According to optB88-vdW, HfZr2SSe3Te2 (Cm) (remark: doubtful: it includes the strain energy of another functional's geometry) has a formation energy of -1.36 eV/atom.
At the r2SCAN level, germanium replacing indium in ScPtPdIn (F-43m) (1 out of 8) shows a density of states within about 0.4 eV of the Fermi level of 0.454 states/eV per atom.
According to PBEsol, neutral carbon at an interstitial site in Zr3Co2Cu3 (P31m) (simulation box of 24 atoms) has a density of states within about 0.4 eV of the Fermi level of 0.733 states/eV per atom.
According to HSE06, the neutral silicon self-interstitial in Ba2Pt3ZnSi4 (P-4m2) (simulation box of 30 atoms) has a density of states within about 0.4 eV of the Fermi level of 0.332 states/eV per atom.